Computed values

Formula  Space group  Case  Functional  Result
Sb2STe2  R3m  +1.5% biaxial strain in the (0001) plane  HSE06@PBE  calculated minimum direct band gap 0.514 eV
Cs2PtAuF6  Fm-3m, #225  -  DFT-PBE  density of states N(E) averaged over approximately EF ± 0.2 eV 0.180 states/eV per atom